{"formula": "Hf2AuAl3", "sg": "R-3m, rhombohedral", "case": "+2.4% (11-20) biaxial strain", "xc": "PBEsol", "theoretical E_gap [eV]": 0.0}
{"formula": "PbSi6C7", "sg": "I-4m2, tetragonal", "xc": "PBE", "formation enthalpy [eV/atom]": 0.1}